{"compound": "Cu2HgSiTe4", "space_group": "Pmn21", "method": "SOGGA", "energy of formation [eV per atom]": -0.05}
{"compound": "MoFe₂Ge", "space_group": "Ama2", "method": "r²SCAN", "energy of formation [eV per atom]": 0.09}
{"compound": "Pt₂In", "space_group": "P6₃/mmc", "method": "GGA-PBEsol", "energy of formation [eV per atom]": -0.34}
{"compound": "YbPt₃B₂", "space_group": "P6/mmm", "method": "r²SCAN", "remark": "doubtful: two programs disagree under PBEsol", "energy of formation [eV per atom]": -0.72}
{"compound": "Nb₄Mn₄Ni₄Al₃Ga", "space_group": "P4̄3m", "method": "MACE-MPA-0 (machine-learned potential)", "energy of formation [eV per atom]": -0.26}
{"compound": "Mg₄IrAuIn₂", "space_group": "P6̄m2", "method": "GGA-PBEsol", "energy of formation [eV per atom]": -0.33}
{"compound": "TiW₃C₂N₂", "space_group": "P3m1", "method": "OFR2", "remark": "doubtful: it includes the strain energy of another functional's geometry", "energy of formation [eV per atom]": -0.49}
{"compound": "V₆PtAl", "space_group": "Pm3̄", "method": "r²SCAN", "energy of formation [eV per atom]": -0.36}